With GGA-PBE, we obtain for InGaAsBi (P3m1) (on the lattice of InGaAsSb) a mean distance to the nearest neighbour of 2.643 Å and a mean distance from the Bi site to its 4 nearest neighbours of 2.814 Å.
With r2SCAN+rVV10, we obtain for cadmium manganese telluride (Cd$_{3}$MnTe$_{4}$) (Pmm2) (+4.5% biaxial strain in the (001) plane, other dimensions held) a magnetic moment of 0.0 μB/atom.
Calculations on BaGeBr$_{4}$ (P4/nmm) with HSE06@PBE yield a calculated smallest direct gap of 3.392 eV.
Calculations on yttrium gallium aluminum oxide (YGa$_{2}$AlO$_{6}$) (R3) with MACE-MPA-0+D3(BJ) (machine-learned potential) yield a shear modulus (Hill average) of 78.02 GPa, a Young's modulus (Hill average) of 203.2 GPa, an elastic constant C11 of 326.6 GPa, an elastic constant C12 of 160.9 GPa, an elastic constant C13 of 94.38 GPa and an elastic constant C33 of 232.6 GPa.
Calculations on an isolated sheet of WReS$_{3}$Se with GGA-PBEsol (remark: doubtful) yield a work function of 4.4 eV.
With GGA-PBE, we obtain for hafnium titanium nitride (HfTiN$_{2}$) (Pmmn) a volume of 11 Å³/atom.
With GGA-PBE, we obtain for PbCuPF (P4/mmm) a density of 6.788 g/cm³, a mean distance to the nearest neighbour of 2.301 Å, a lattice constant a of 4.129 Å, a lattice constant c of 4.602 Å and a mean distance from the Pb site to its 2 nearest neighbours of 2.301 Å.
Calculations on CoSBr (Pmmn) with DFT-LDA yield a volume of 18 Å³/atom.
Calculations on rutile titanium dioxide with SevenNet-l3i5 (machine-learned potential) yield an energy relative to the anatase structure of 31.25 meV/atom.
Calculations on zirconium niobium carbide (ZrNbC$_{2}$) (R$\bar{3}$m) with DFT-LDA yield a density of states within about 0.2 eV of the Fermi level of 0.313 states/eV per atom and a mean Fermi velocity of 6.339 10⁵ m/s.
Calculations on Al$_{2}$As$_{2}$LaNa (Pm) with PET-OMAD-S (machine-learned potential) yield a shear modulus (Hill average) of 18.72 GPa, a Young's modulus (Hill average) of 49.20 GPa, a Poisson's ratio (Hill average) of 0.314, a longitudinal speed of sound in a polycrystal of 4.035 km/s, a transverse speed of sound in a polycrystal of 2.100 km/s and an elastic Debye temperature of 243.1 K.
With GGA-PBE, we obtain for YV$_{4}$Tl$_{8}$ intermetallic (I4/mmm) a magnetic moment of 0.0 μB/atom.